DFT results

At the ωB97M-V/SMD//B3LYP-D4 level, the aqueous cleavage of the Ti-O bond of Ti(OH)3-OTi(OH)3 (a cluster model of TiO2) by H3PO4 (3 further explicit waters, etchant at 1 mol/L, a path on which the metal first binds the new group) (remark: this method missed its lab check; includes the metal's uptake of water; the metal may hold too few waters; forms with a further bridge, which can be much lower, were left out) shows a Gibbs energy of the reactant complex relative to the separated reactants (25 °C) of 2.0 kJ/mol, a Gibbs energy of the first transition state relative to the separated reactants (Ti-O forms, 25 °C) of 11.1 kJ/mol, a Gibbs energy of the first intermediate relative to the separated reactants (with the bond whole and a new group other than water on the metal, 25 °C) of -25.6 kJ/mol, a Gibbs energy of the second transition state relative to the separated reactants (Ti-O forms, 25 °C) of -10.2 kJ/mol, a Gibbs energy of the second intermediate relative to the separated reactants (with the bond whole and a new group other than water on the metal, 25 °C) of -35.9 kJ/mol and a Gibbs energy of the third transition state relative to the separated reactants (H transfer, 25 °C) of 4.7 kJ/mol.

At the rev-vdW-DF2//r2SCAN+rVV10 level, the reaction SiH4(g) → SiH3* + H* (dissociative adsorption) at neighbouring atoms of two dimers in one row (bare Si and bare Si) on Si(001)-(2×1) with all other surface sites capped by H (2.36 nm² cell) (remark: not checked against measurements) shows an adsorption energy before reaction (negative if bound) of -0.29 eV and a reaction energy (from the separated reactants to the product) of -2.46 eV.

At the r2SCAN+SOC + Boltzmann transport with a constant mean free path level, C16 RhZr2 (r2SCAN structure) (remark: the same calculation in r2SCAN missed its lab check; the lattice has imaginary phonons at 295 K in one or more functionals) shows an apparent carrier density from the size of the mean Hall coefficient at 295 K of 28.3 ×10²² cm⁻³ and a Hall mobility at 295 K per nm of mean free path of 0.197 cm²/(V s).

According to r2SCAN-D4//PBE0-D3(BJ), the gas-phase reaction SiCl2(OH2) → SiCl2 + H2O (remark: not checked against measurements) has a bond dissociation enthalpy at 298 K of 50.4 kJ/mol.